DFT results

Formula & Space group & System & Method & Remark & Surface formation energy [J/m2] \\
\hline
tetragonal NiCu$_2$AgAuAl$_2$(110) slab & P4/nmm & non-spin-polarized & r2SCAN meta-GGA & - & 1.28 \\
MnNi2Al3 & P-3m1 & (11-20) surface & r2SCAN meta-GGA & - & 1.62 \\
triclinic AgBi$_{11}$Ta$_4$O$_{28}$(010) slab & P1 & - & r2SCAN meta-GGA & - & 0.61 \\
triclinic PdIn$_{14}$Ge$_6$S$_{28}$(102) slab & P$\bar{1}$ & - & r2SCAN meta-GGA & - & 0.25 \\
La6O8(O2) & C2/m & (31-3) surface & r2SCAN meta-GGA & - & 0.89 \\
Zr3Si & P42/n & (121) surface & r2SCAN meta-GGA & - & 2.00 \\
monoclinic Pb$_2$MgZn$_7$Sn$_2$O$_8$(100) slab & Cm & - & r2SCAN meta-GGA & - & 0.20 \\
orthorhombic Ag$_3$AsSe$_4$(101) slab & Pmn2$_1$ & - & r²SCAN+rVV10 & - & 0.39 \\
wolframite-type magnesium molybdate(11$\bar{1}$) slab & - & - & r²SCAN+rVV10 & - & 0.99 \\
BePtBr6 & P1 & (110) surface & r2SCAN meta-GGA & - & 0.05 \\
tetragonal Zr$_4$BN(110) slab & P4$_1$22 & - & r2SCAN meta-GGA & - & 1.77 \\
cubic Pb$_2$Y$_2$O$_7$(100) slab & Fd$\bar{3}$m & - & r2SCAN meta-GGA & - & 1.39 \\
L10 iron platinum(101) slab & P4/mmm & - & r2SCAN meta-GGA & - & 1.85 \\
orthorhombic LaNi$_2$Zn$_3$(101) slab & Pnma & non-spin-polarized & r2SCAN meta-GGA & - & 1.00 \\
orthorhombic FeNiP(100) slab & Pnma & - & r2SCAN meta-GGA & - & 1.41 \\
triclinic Cu$_{15}$Mg$_8$GaSi$_8$Se$_{24}$S$_8$(011) slab & P1 & - & r2SCAN meta-GGA & - & 0.46 \\
trigonal Nb$_2$Al$_2$C(01$\bar{1}$3) slab & P$\bar{3}$m1 & - & r2SCAN meta-GGA & - & 1.41 \\
Sr16Bi7PdPtSc7O48 & P-1 & (1-10) surface & r2SCAN meta-GGA & - & 1.17 \\
Rb2PdGeO4 & P42/m & (001) surface & r2SCAN meta-GGA & perhaps lowered by a distortion & 0.88 \\
orthorhombic GeTa$_4$Te$_4$(130) slab & Ibam & - & r²SCAN+rVV10 & - & 0.17 \\
monoclinic Y$_3$Sc$_7$O$_{14}$(102) slab & Cm & - & GGA-PBEsol & - & 1.30 \\
Ta13ZnC14 & R-3 & (10-11) surface & r2SCAN meta-GGA & - & 2.08 \\
(013)-oriented ZnMn3B4 surface & Pmmm, no. 47 & - & GGA-PBEsol & - & 2.22 \\
rhombohedral Ca$_2$Hf$_7$O$_{16}$(2$\bar{1}$$\bar{1}$3) slab & R$\bar{3}$ & - & r2SCAN meta-GGA & - & 1.02 \\